GGA-PBE gives the (100) facet of GaPO$_{4}$ (I$\bar{4}$) (thickness t = 7.4 Å) (remark: doubtful: it includes the strain energy of another functional's geometry) a surface formation energy of 0.78 J/m².
r2SCAN+D4 gives the (010) facet of Be$_{3}$ZnSTeSe$_{2}$ (Cm) (thickness t = 15.2 Å) an EA of 3.79 eV.
GGA-PBE predicts that the neutral V$_{\mathrm{Sc}}$ defect in ordered Sc$_{0.5}$Al$_{0.5}$N (P$\bar{6}$m2) (relative to the pure elements, supercell of 48 atoms) (remark: doubtful: it includes the strain energy of another functional's geometry) has a ΔE$_{f}$ of 8.74 eV.
GGA-PBEsol gives Ba$_{4}$SiGe$_{3}$O$_{12}$ (P1) an electron effective mass of 0.43 m_0.